Calculated properties

According to BEEF-vdW, Ti substituting for Ta (site 1 of 2) in Ta3V2CN4 [P-6m2] (1 in 12) has an electronic density of states near the Fermi level (within about 0.4 eV) of 0.468 states/eV per atom. At the PET-OMat-S (machine-learned potential) level, the V_P⁰ defect (site 5 of 5) in In5Al2N2P5 [Imm2] (28-atom cell, from the pure elements) shows an E_form of 1.60 eV. According to HISS, a (100)-oriented slab of CoPt2Ni (about 9 Å thick ({110} on the underlying tetragonal axes), with Pd for the outermost Pt) has an electron work function of 4.46 eV. At the TM level, the Fe_P defect in wurtzite-derived Mg2PN3 (1 in 6) shows a net spin magnetic moment per cell of 3 μ_B and a largest single-site spin moment (m_max) of 2.168 μ_B. At the mBEEF level, the (100) WSi surface [P4/nmm] (11.0 Å film) (remark: doubtful: it includes the strain energy of another functional's geometry) shows an E_surf of 3.20 J/m². At the r2SCAN+rVV10 level, the (100) CoPt4Cu5 surface [P-1] (8.5 Å film) shows an electronic density of states near the Fermi level (within about 0.2 eV) of 0.556 states/eV per atom, an electron spin polarization in an energy window around EF of -21.10 % and a largest single-site spin moment (m_max) of 2.263 μ_B. At the r²SCAN level, a neutral N vacancy (site 4 of 4) in Hf3Si3N8 [C2] (28-atom cell) shows a net spin magnetic moment per cell of 1 μ_B and a largest single-site spin moment (m_max) of 0.357 μ_B. At the PET-OMat-S (machine-learned potential) level, the (110) surface of ScHfCo2 [P4/mmm] (4.4 Å film) shows an E_surf of 1.53 J/m².